Crystal, Case, Functional, Remark, Result
silicon (100) surface in the 2×1 reconstruction with one bromine atom at each end of every dimer, "etch step (*Si)SiBr3 + HF(g) → *SiH + SiBr3F(g) (HF breaking the last Si-Si back bond; once the site has reacted with 2 Br2), 1.18 nm² surface cell", HSE06-D3(BJ)//r2SCAN+rVV10, "includes the strain of a crowded layer; its k-points omit Γ, so the gap may be too wide", "calculated E_gap (thin slab, incl. surface states, before reaction) 2.05 eV; energy of the highest occupied state of the initial slab, referenced to vacuum -6.45 eV; vacuum-aligned LUMO level of the starting slab -4.41 eV"
(0001) face of beta-Si₃N₄ bearing 6.0 fluorine atoms and 6.0 NH groups per square nanometer, "etch step (*N)2SiF2 + HF(g) + HF(g) → (*N)SiF3 + *NH + HF(g) (HF breaking the Si-N back bond, with a second HF as the proton's relay; once the site has reacted with 1 HF; the site also has a dative bond to *NH2), 1.50 nm² surface cell", HSE06-D3(BJ)//r2SCAN+rVV10, one edge is a state of the slab's back; other bonds change too, "calculated band gap Eg of the thin slab after reaction (surface states included, any gas-phase product removed) 5.02 eV; top of the slab's occupied states relative to vacuum at the end of the step, with any evolved gas removed -7.11 eV; E_LUMO of the reacted slab (E_vac = 0, any gas product removed) -2.09 eV"
α-cristobalite SiO2(101) with 4.9 single silanols per nm², "etch step (*NH)2(*O)SiF + H(g) → (*NH)2SiHF + *O• (H• breaking the Si-O back bond, from the Si side; NH in place of two of the site's O neighbours), 1.63 nm² cell", HSE06-D3(BJ)//r2SCAN+rVV10, -, "calculated E_gap (thin slab, incl. surface states, before reaction) 6.77 eV; energy of the highest occupied state of the initial slab, referenced to vacuum -8.09 eV; vacuum-aligned LUMO level of the starting slab -1.32 eV; calculated Eg of the thin slab with adsorbed products, surface states included 2.76 eV"
slab of Ge(110) whose top-layer atoms are each capped with one F, "etch step (*Ge)GeF3 + HF(g) → *GeH + GeF4(g) (HF breaking the last Ge-Ge back bond; once the site has reacted with 2 F2), 1.36 nm² surface cell", HSE06-D3(BJ)//r2SCAN+rVV10, "its k-points omit Γ, so the gap may be too wide; may include the relief of strain in an etched pit; other bonds change too", "calculated band gap Eg of the thin slab after reaction (surface states included, any gas-phase product removed) 2.41 eV; top of the slab's occupied states relative to vacuum at the end of the step, with any evolved gas removed -7.83 eV; E_LUMO of the reacted slab (E_vac = 0, any gas product removed) -5.42 eV"